the reaction SiHI2* → SiHI* + I* on Si-terminated Mo5Si3(110) was studied in rev-vdW-DF2 (remark: not checked against measurements), where its reaction energy for separately adsorbed reactants and products equals -0.58 eV.

Within RPBE//rev-vdW-DF2, the reaction Ru(C6H6)(tmm)* → Ru(cyclo[CCHCHCHCHCH])(tmm)* + H* on Ru(0001) precovered with 10.1 O per nm² (1.59 nm² cell, tmm: trimethylenemethane) (remark: any barrier to entering the layer is left out) is found to have an energy of the activated complex relative to the reactant in the gas phase of 1.66 eV.

An In atom (neighbours O at 2.06, 2.09, 2.10, 2.15 and 2.28 Å; nearest metal Zn at 2.66 Å; 4.02 Å from the defect) at an O vacancy with one H 2.8 Å away (charge 0; as H on metal; the missing O was bonded to 2 In, 1 Ga and 1 Zn; the metals nearest to the vacant site are In at 1.2 Å, Zn at 1.9 Å, Ga at 2.5 Å, In at 3.2 Å and Zn at 3.4 Å) in amorphous indium gallium zinc oxide with an atomic ratio of In:Ga:Zn = 1:3:6 was studied in r2SCAN meta-GGA (remark: not checked against measurements; a learned potential made the glass; it may ionize in a larger cell; this method's Ga and In couplings were 30 to 70% too small in two measured radicals; the isotropic part lacks core polarization; this form is never the stable one in HSE06), where its ¹¹⁵In Fermi contact hyperfine coupling equals 154 MHz, its ¹¹⁵In A-tensor principal value (smallest by absolute value) equals 152 MHz, its second-strongest principal hyperfine coupling to the indium-115 nucleus equals 152 MHz and its largest-magnitude eigenvalue of the In-115 hyperfine matrix equals 159 MHz.

Within HSE06 hybrid DFT, Ca on the Y site complexed with an O vacancy defect in cubic Y$_2$O$_3$ (Ia$\bar{3}$, cubic) (charge 0, spin 1/2, on the Y site with 6 O at a mean 2.28 Å, about C1 symmetry, nucleus: Y with 5 O at 2.17 to 2.31 Å, 3.71 Å from the atom with the most spin) (remark: the isotropic part lacks core polarization) is found to have a ⁸⁹Y HFC principal value (smallest in magnitude) of -22.9 MHz, an intermediate-magnitude principal component of A(⁸⁹Y) of -23.1 MHz and a ⁸⁹Y principal hyperfine coupling constant (largest in magnitude) of -35.4 MHz.

The etch step *Ge + *OH + HCl(g) → *Ge-Cl + H2O(g) (HCl turning OH into H2O; once the site has reacted with 1 HCl) on clean (110) face of GeO$_2$ in the tetragonal rutile structure (cell area 1.07 nm²) was studied in r2SCAN+rVV10 (remark: not checked against measurements; a better way to the gas may need less; sensitive to the slab's thickness), where its desorption energy of the gas-phase product equals 2.28 eV.

the gas-phase reaction Hf(CH3)2Cp2 + cyclo[OSiH2OSiH2OSiH2OSiH2] → Hf(OSiH2OSiH2OSiH2OSiH2(cyclo[CHCHCHCHCH]))(CH3)2Cp (second reactant: a molecular model of a siloxane ring of four Si; surface modeled: silica) was studied in transition-state theory with Eckart tunneling on PBE0-D3(BJ)//ωB97X-D3(BJ) (remark: not checked against measurements; another of the model's groups binds in the highest saddle, which may lie too low), where its log10 k$_{HPL}$ at 100 °C (k in cm³/molecule/s) equals -38.0, its log10 k$_{HPL}$ at 200 °C (k in cm³/molecule/s) equals -33.6, its log10 k$_{HPL}$ at 300 °C (k in cm³/molecule/s) equals -30.6 and its log10 k$_{HPL}$ at 400 °C (k in cm³/molecule/s) equals -28.5.

Within HSE06-D3(BJ)//r2SCAN+rVV10 with a ωB97M-V cluster correction, the etch step (*Si)GeF3 + HF(g) → *SiH + GeF4(g) (HF breaking the last Ge-Si back bond; once the site has reacted with 2 F2) on Si$_{0.5}$Ge$_{0.5}$(100)-2×1 with one F saturating the dangling bond of each dimer atom (at the Ge that starts bonded to F at 1.70, F at 1.76, F at 1.76, F at 2.27 and Si at 2.37 Å, whose 2.37 Å bond breaks, 1.22 nm² cell) (remark: r2SCAN+rVV10 missed its lab check on barriers; may include the relief of strain in an etched pit; one random arrangement of the alloy; other bonds change too) is found to have an E$_a$,rev (from adsorbed products) of 2.20 eV.

a vacancy on the Si site near the Al$_2$O$_3$-on-4H-SiC(0001) interface (Si-face (0001) 4H-SiC/Al$_2$O$_3$ interface 1, 0.8 Å into the 4H-SiC, 3C+1O coordination) was studied in HISS (remark: one site in one model; a metastable level in HSE06; the defect moves or rebonds away from this site; not converged with the cell's size; the same calculation in HSE06 missed its lab check), where its ε(-3/-4) − E$_{VBM}$, 4H-SiC equals 1.53 eV.

A Si atom (bonded to 4 C at 1.91 to 2.01 Å; 2.8 Å from the defect's centre; 1.1 Å into the 4H-SiC from the interface at the C face (000-1) of 4H-SiC) at an O vacancy (charge 0; 0.7 Å into the amorphous SiO2 from the interface at the C face (000-1) of 4H-SiC) in a stack of SiO$_2$ on polar 4H-SiC surfaces was studied in HSE06 hybrid DFT (remark: one small model of the interface), where its IAO atomic charge of silicon in the electronic ground state equals 1.02 e.

the loss of one H atom from adsorbed (CH$_3$)$_3$CNH$_2$ to the Mo(110) surface, leaving CH$_3$C(CH$_2$)(CH$_3$)NH$_2$* and H*, at a CH$_2$CHCH$_2$ precoverage of 2.7 per nm² (supercell area of 1.12 nm²) was studied in rev-vdW-DF2 (remark: this method missed its lab check on clean surfaces' barriers), where its transition-state energy relative to the adsorbed reactant equals 0.62 eV and its E$_{TS}$(covered) − E$_{TS}$(clean), both relative to the gas phase equals 0.43 eV.

Si–Cl bond rupture by F⁻(aq) in the post-halogen-etch silicon model cluster Si(SiH$_3$)$_3$–Cl (1 extra explicit H2O, 1 M etchant, associative mechanism) was studied in ωB97M-V/SMD//B3LYP-D4 (remark: this method missed its lab check; rough, as its top isn't a saddle; with so few waters the barrier may be far off), where its electronic part (gas phase) of the Gibbs activation barrier at 25 °C equals -107.2 kJ mol⁻¹, its implicit solvation contribution to the free energy barrier at 25 °C equals 83.7 kJ mol⁻¹, its ΔZPVE term in ΔG‡ (25 °C) equals 4.8 kJ mol⁻¹ and its −TΔS‡ at 25 °C equals 39.7 kJ mol⁻¹.

The band of the O-H stretch of OH bonded to Si (one mode per cell) at the reacting site before the step O-MoOCl3* + H → O-MoOCl2* + HCl (earlier: MoOCl4 binds at O-H and loses Cl as HCl) on hydroxylated (101) face of α-cristobalite SiO$_2$ with 4.9 OH nm⁻² present as single silanols (1.6 nm² surface cell) was studied in DFT (PBEsol) (remark: such values missed their lab check in r2SCAN+rVV10), where its ν̃_harm equals 3701 cm⁻¹.

Within LAK on r2SCAN geometries, an O atom (bonded to 2 In and 2 Ga at 1.92 to 2.30 Å) in amorphous indium gallium zinc oxide with an atomic ratio of In:Ga:Zn = 3:2:1 (quenched, defect-free, sample ID 8) (remark: such values missed their lab check; a learned potential made the glass) is found to have a C_Q (e²qQ/h) of ¹⁷O of 3.24 MHz.

The recoil ejection of CuH from the surface of initially adsorbate-free Cu(111) slab with H added at an areal density of 4.6 nm⁻² (collective kick of the CuH unit (shared ligands in) along the surface normal, outward, 9 Cu–Cu, 1 Cu–H and 2 H–Cu bonds to the surface, Cu at −0.91 Å relative to the highest atom, 0.66 nm² cell, 0 K) was studied in r2SCAN molecular dynamics (remark: this method missed its lab check on differences between elements' cohesive energies; it passes close to another atom), where its threshold energy for recoil ejection equals 5.10 eV.

Within HSE06 on r2SCAN+rVV10 geometries, a freestanding (001)-oriented Hf$_{0.5}$Zr$_{0.5}$O$_2$ thin film 6 cation layers thick, cut from the ferroelectric orthorhombic Pca2_1 phase (polar axis ∥ c, alternating Hf/Zr planes, 2 NH$_3$ added per face per 26 Å², +/− faces from as-cut P) (remark: not checked against measurements; the film left that phase as it relaxed, and what it became depends on the search; sensitive to the arrangement of H) is found to have a vacuum level difference between the polar faces (positive minus negative) of -0.01 eV.

Within r2SCAN meta-GGA, P on the Si site complexed with P on the Si site in β-Si$_3$N$_4$ (P6$_3$/m, hexagonal) (spin magnetic moments of 1 and 0 μB in charge states +1 and 0, respectively, metastable in charge state +1) (remark: it has rearranged away from the named sites; one charge is never the lowest (negative U); this method missed its lab check) is found to have a (+1/0) CTL above the VBM of 1.13 eV and a (+1/0) CTL below the CBM of 3.86 eV.

a single Bi adatom at an A step (with a square microfacet) of Pd(111) was studied in transition-state theory on PBEsol (remark: the same calculation in r2SCAN+rVV10 missed its lab check on barriers; only a scale, as the barrier is under 3 kT), where its terrace diffusion hop rate per path at 100 °C equals 7.4e+10 s⁻¹, its terrace diffusion hop rate per path at 250 °C equals 1.7e+11 s⁻¹ and its terrace diffusion hop rate per path at 400 °C equals 2.8e+11 s⁻¹.

Within B3LYP-D4/C-PCM, Si-O bond rupture in the Si(CH$_2$OH)(OH)$_2$-OSiH$_3$ model cluster by H$_3$PO$_4$-assisted water attack in aqueous solution, representing a low-k film or a silane monolayer (with 3 extra explicit water molecules and 1 M etchant, via an associative route) (remark: this method missed its lab check) is found to have a free energy rise between the two structures that determine the ωB97M-V barrier (25 °C) of 75.4 kJ mol⁻¹.

Within r2SCAN meta-GGA, an O vacancy near the HfO$_2$-on-Si(001) interface after H addition to the defect (a-HfO$_2$, 6.5 Å from interface 1 = upper Si(001) surface in contact with HfO$_2$) (remark: one site in one model; a lower structure may be missing; not checked against measurements) is found to have a passivation energy relative to H$_2$ molecules (negative if exothermic) with the Fermi level at Si midgap of -1.20 eV.

Within transition-state theory on rev-vdW-DF2//r2SCAN+rVV10, the reaction Si2H6 → SiH3* + SiH3* (dissociative adsorption) on m-HfO$_2$($\bar{1}$11) surface, adsorbate-free (cell area 1.31 nm²) (remark: r2SCAN+rVV10 missed its lab check on barriers; a barrierless path may exist; a higher saddle may lie on the way) is found to have a log_10 r for barrier crossing from the gas phase (r in s⁻¹ per unoccupied site, p = 1 Torr, T = 100 °C) of 4.7, a log_10 r for barrier crossing from the gas phase (r in s⁻¹ per unoccupied site, p = 1 Torr, T = 200 °C) of 3.8, a log_10 r for barrier crossing from the gas phase (r in s⁻¹ per unoccupied site, p = 1 Torr, T = 300 °C) of 3.3, a log_10 r for barrier crossing from the gas phase (r in s⁻¹ per unoccupied site, p = 1 Torr, T = 400 °C) of 2.9, a log10 of the rate constant (s⁻¹) for reaction from the adsorbed state at 100 °C of 7.4 and a log10 of the rate constant (s⁻¹) for reaction from the adsorbed state at 200 °C of 8.7.

Within r2SCAN with a full core hole, an O atom (neighbours Ga at 1.80 Å (which has 4 O), Ga at 1.84 Å (3 O); 2.34 Å from the defect) at an O vacancy (charge 0; the missing O was bonded to 3 Ga; nearest metals Ga at 1.2 Å, Ga at 1.7 Å, Ga at 2.6 Å, Ga at 3.1 Å and Ga at 3.1 Å) in amorphous Ga-Zn oxide (Ga:Zn = 5:1) (remark: such values missed their lab check; a learned potential made the glass; includes a lasting rearrangement of the glass) is found to have a chemical shift of the O K absorption edge onset vs. the same atom with the defect absent of -1.13 eV and an O K-edge XANES centroid shift (same atom, with defect minus without) of -0.49 eV.

Within RPBE//rev-vdW-DF2, the SiF* + H* → HF* + Si* step on the Co/Si-terminated (110) facet of CoSi$_2$ is found to have an activation barrier with respect to the separately adsorbed reactants of 2.31 eV.

Within r2SCAN ΔSCF on r2SCAN+rVV10 geometries, a Cl atom (bonded to In; one of 3 alike) of intact adsorbed InCl3 on Si(100)-(2×1), with one OH and one H on each dimer, and every OH on the same side of the row (coverage 0.85 per nm²) (remark: not checked against measurements; the surface is metastable, as it has a lower form; less sure, as electrons probably drifted into a level that the hole pulls down) is found to have a Cl 2p3/2 core-level shift (CLS) from the line of Cl bound to In in gas-phase InCl$_3$ of -2.21 eV and a Cl 2p3/2 core-level shift minus its initial-state part, relative to Cl bonded to In in gas-phase InCl$_3$ of -1.13 eV.

Within harmonic transition-state theory on rev-vdW-DF2, the splitting of surface-bound CH$_3$OH into surface-bound CH$_3$O and H on the rhodium (111) surface already carrying 1.9 ethylcyclopentadienyl ligands per square nanometer (supercell area of 1.57 nm²) (remark: this method missed its lab check on clean surfaces' barriers; any barrier to entering the layer is left out) is found to have a log10 of the reactive sticking coefficient at 300 °C, neglecting site blocking by the layer of -3.7.

Within r2SCAN meta-GGA, Ru on the Mg site in MgAl$_2$O$_4$ spinel is found to have a ruthenium Bader net charge at a total defect charge of +4 of 2.16 e, a ruthenium Bader net charge at a total defect charge of +3 of 1.96 e, a ruthenium Bader net charge at a total defect charge of +2 of 1.74 e, a ruthenium Bader net charge at a total defect charge of +1 of 1.64 e, a ruthenium Bader net charge at a total defect charge of 0 of 1.20 e and a ruthenium Bader net charge at a total defect charge of -1 of 0.63 e.

Y on the Al site complexed with a H interstitial defect in aluminum nitride AlN (charge 0, spin 1/2, about Cs symmetry, nucleus: N with 3 Al at 1.87 Å and 1 Y at 2.22 Å, 2.28 Å from the atom with the most spin) was studied in HSE06 hybrid DFT (remark: this charge is never the stable one), where its isotropic hyperfine parameter A$_{iso}$ of ¹⁴N equals 5.68 MHz, its axial part b of the ¹⁴N hyperfine interaction (A∥ = a$_{iso}$ + 2b) equals 2.40 MHz, its ¹⁴N quadrupole coupling constant e²qQ/h equals -1.03 MHz, its electric field gradient asymmetry parameter equals 0.00, its spin density integrated over the atom's Voronoi cell equals 0.041 electrons and its s-projected spin magnetization within the atom's PAW sphere equals 0.002 electrons.

polar orthorhombic (Pca21) Hf$_{0.5}$Zr$_{0.5}$O$_2$ with Ti on 12.5% of the cation sites ((001) film, equibiaxial strain -2%, one SQS realization, cell contents Hf$_{14}$Zr$_{14}$Ti$_4$O$_{64}$) was studied in r2SCAN meta-GGA (remark: not checked against measurements), where its orientationally averaged static dielectric constant, clamped cell equals 25.9, its low-frequency dielectric constant along the growth direction at constant strain equals 28.5, its direction-averaged optical permittivity equals 5.14, its ε$_a$ at fixed strain (static, long axis) equals 22.6, its static dielectric constant along b at fixed strain equals 26.8 and its clamped static relative permittivity along the polar axis c equals 28.5.

An In atom (bonded to 6 O; 3.85 Å from the defect) at interstitial H (charge -1; as a hydroxyl; nearest metals Zn at 2.4 Å, Zn at 2.4 Å, Zn at 2.6 Å, Zn at 2.8 Å and In at 2.9 Å) in amorphous ternary oxide containing indium and zinc in a mole ratio of 1 to 5 was studied in r2SCAN meta-GGA (remark: such values missed their lab check, which had only other elements; a learned potential made the glass; it may ionize in a larger cell; metals trap two of the electrons, and in HSE06 such forms are almost never as stable as charge +1), where its C_Q(¹¹⁵In) equals 135 MHz and its quadrupolar asymmetry parameter η$_Q$ equals 0.51.

An In atom (bonded to 5 O at 2.06 to 2.22 Å; 3.3 Å from the defect's centre; 1.3 Å into the amorphous InGaZnO4 from the interface) at an O vacancy with added S (charge +2; 0.7 Å into the amorphous InGaZnO4 from the interface) in a stack of bilayer of a-Al$_2$O$_3$ on top of a-InGaZnO$_4$ was studied in HSE06 hybrid DFT (remark: one small model of the interface; includes a wider rearrangement of the stack; atoms move off their sites), where its IAO atomic charge of indium in the electronic ground state equals 1.24 e.

interstitially incorporated Sb in amorphous TaN (largest interstitial voids as initial sites, relaxed, arithmetic mean over sites) was studied in RPBE on r2SCAN geometries (remark: the same calculation in r2SCAN missed its lab check; a learned potential made the glass; an estimate, as the glass settled further at some sites; single hops understate the barrier to diffusion), where its transition-state solution energy for the easiest hop, relative to bulk antimony equals 5.08 eV.

Within HSE06 hybrid DFT, Au on the Ga site in monoclinic Ga$_2$O$_3$ (at the Ga site with 6 O neighbors (average distance 2.00 Å), spin moment 0 μB in the +2 charge state and 1 μB in the +1 charge state) (remark: from an extrapolated curve; such barriers missed their lab check, and real ones can be far lower) is found to have a ΔE$_b$ for electron capture, q = +2 (classical, from potential energy curves along the configuration coordinate) of 0.68 eV.

Within LAK on r2SCAN geometries, GaSb (F-43m) with C replacing 1.56% of the Sb atoms (2.7×10²⁰ cm⁻³) (regular array of uncharged dopant atoms, r2SCAN+rVV10-optimized cell of the undoped host, spin-orbit effects omitted) (remark: not checked against measurements) is found to have a ΔE$_{VBM}$ (doped minus undoped, host cores aligned) of 0.007 eV, a VBM spectral weight of 98 %, a C character of the VBM of 0.6 %, a CBM energy of the doped crystal relative to the pristine CBM, after alignment at the host cores of -0.109 eV, a retained spectral weight at the conduction band minimum (CBM) of 90 % and an atom-projected weight of C at the conduction band edge E$_C$ of 2.1 %.